- MoPt2Se3Te3 [P3m1, no. 156]: LAK theoretical energy gap 0.0 eV
- CFN [Imm2, no. 44]: HSE06+D3 theoretical energy gap 7.6 eV
- MgCu3S3Te [P3m1, no. 156]: HSE06 theoretical energy gap 0.0 eV
- Ta3Ru3Ga2 [R3m, no. 160]: HSEsol theoretical energy gap 0.0 eV